Calculated properties

1. In, (001)-oriented film, about 7 Å thick, with Sb for the outermost In: DFT-PBEsol electronic density of states near the Fermi level (within about 0.2 eV) 0.760 states/eV per atom
2. SiTe2 (P-3m1, No. 164): DFT (LDA) electronic density of states near the Fermi level (within about 0.2 eV) 0.488 states/eV per atom, Fermi-surface average of vF 5.546 10⁵ m/s
3. D019 MgCd3 (P63/mmc), (0001) surface, 12.6 Å film: DFT-r2SCAN (remark: doubtful) electronic density of states near the Fermi level (within about 0.2 eV) 0.240 states/eV per atom
4. epsilon-Cu3Sn (Pmmn, No. 59): DFT-r2SCAN electronic density of states near the Fermi level (within about 0.2 eV) 0.257 states/eV per atom
5. VMnP (P4/nmm): revPBE (remark: doubtful) electronic density of states near the Fermi level (within about 0.2 eV) 0.754 states/eV per atom, spin polarization around the Fermi energy -33.54 %, maximum site-projected spin moment 1.570 μ_B
6. orthorhombic RuB2: DFT-r2SCAN electronic density of states near the Fermi level (within about 0.2 eV) 0.192 states/eV per atom
7. AuAg(11-20) surface (R-3m, No. 166), 5.8 Å film: revPBE (remark: doubtful) electronic density of states near the Fermi level (within about 0.2 eV) 0.409 states/eV per atom
8. Fe3Pt, (111)-oriented film, about 9 Å thick, with Cu for the outermost Fe: DFT-PBE (remark: doubtful) electronic density of states near the Fermi level (within about 0.2 eV) 0.928 states/eV per atom, spin polarization around the Fermi energy -59.17 %